First-principles data

Calculations on monoclinic HfTiSiGe in Pm, #6 with PBEsol yield an atomic volume of 16 A^3/atom. Calculations on trigonal MgZn<sub>2</sub>S<sub>3</sub> in P3m1, #156 with HSE06@PBE yield a computed electronic band gap of 3.3 eV. With MACE-MPA-0 (machine-learned potential), we obtain for orthorhombic HfV<sub>3</sub>O<sub>8</sub> in Immm, #71 a lowest optical-branch frequency at the BZ center (negative for an imaginary mode) of -114.2 cm-1. Calculations on monoclinic Ta<sub>2</sub>Mo<sub>2</sub>SeTe<sub>7</sub> in Pm, #6 (under biaxial strain of +0.75% in the (001) plane) with r2SCAN+rVV10 yield a longest center-to-vertex distance in the Te coordination polyhedron of 2.888 Å and a lattice strain perpendicular to the (001) planes of -0.979 %.